DFT results

compound & symmetry & system & method & work function [eV] & experiment \\
\hline
full-Heusler Co$_2$MnSb & - & (210) slab & r²SCAN & 4.1 & - \\
Ti$_8$C$_4$N & R$\bar{3}$m & (0001) slab & r²SCAN & 4.6 & - \\
Al$_5$Te$_4$Se$_4$ & F$\bar{4}$3m & (210) slab & r²SCAN & 5.7 & - \\
V$_3$Mn$_3$Si$_2$ & R32 & (01$\bar{1}$2) slab & r²SCAN & 4.5 & - \\
Ta$_5$GaSn$_2$ & I4/mcm & (211) slab & r²SCAN & 4.0 & - \\
Pr2Rh2Cu & Cmce & (131) surface & GGA-PBEsol & 3.3 & - \\
C49 hafnium disilicide & Cmcm & (001) slab & GGA-PBEsol & 4.3 & HfSi2 (Cmcm): work function 4.51 eV (298 K) \\
Tb$_2$RhAl$_3$ & R$\bar{3}$m & (12$\bar{3}$2) slab & r²SCAN & 3.5 & - \\
L21 ScPd$_2$Al & - & (110) slab & r²SCAN & 4.0 & - \\
A15 Ti$_3$Hg & - & (210) slab & r²SCAN & 4.0 & - \\
Ag$_3$In$_2$ & P$\bar{3}$m1 & (10$\bar{1}$0) slab & r²SCAN & 4.1 & - \\
SrCu$_2$Si$_2$ & I4/mmm & (102) slab & GGA-PBEsol & 3.3 & - \\
Sc$_2$ZnSi$_2$ & C2/m & (112) slab & r²SCAN & 4.2 & - \\
Y5BS4 & C2/m & (31-2) surface & r²SCAN & 2.6 & - \\
Cu3Au-type VIr$_3$ & - & (111) slab & r²SCAN & 5.4 & - \\
Co$_5$Ir$_2$ & C2/m & (111) slab & r²SCAN & 4.8 & - \\
Ti$_4$NbN$_4$ & I4/m & (001) slab & r²SCAN & 2.9 & - \\
TaNb$_2$C$_2$ & C2/c & (010) slab & r²SCAN & 2.9 & - \\
GdFe$_4$B & P6/mmm & (10$\bar{1}$1) slab & r²SCAN & 3.5 & - \\
Sc2RhAl & Fm-3m & (111) surface & r²SCAN & 3.8 & - \\
Y2Zn2Te & P-6m2 & (0001) surface & r2SCAN+rVV10 & 4.4 & - \\
SrAuGa & Pnma & (101) slab & r²SCAN & 2.4 & - \\
Sc$_2$SnSb & R$\bar{3}$m & (10$\bar{1}$4) slab & r²SCAN & 4.4 & - \\
Pd$_4$GeSb & Pnma & (012) slab & r²SCAN & 4.6 & - \\
Nd$_2$RhAg & P2$_1$/m & (20$\bar{1}$) slab & r²SCAN & 3.0 & - \\
Hf$_3$Sn & Cmcm & (001) slab & r²SCAN & 4.2 & - \\
La$_2$SbS$_5$ & Pbam & (101) slab & r²SCAN & 5.2 & - \\
ThNiAl & P-62m & (10-10) surface, no spin & r²SCAN & 2.9 & - \\
Zr$_2$Zn & I4/mmm & (110) slab & r2SCAN+rVV10 & 4.2 & - \\
ordered Sc$_{1.5}$Al$_{0.5}$N & P6$_3$/mmc & (10$\bar{1}$0) slab & r²SCAN & 3.1 & - \\
Ta$_6$Nb$_5$ & C2/m & (112) slab & r2SCAN+rVV10 & 4.8 & - \\
NbW$_4$ & C2/m & (201) slab & r²SCAN & 4.0 & - \\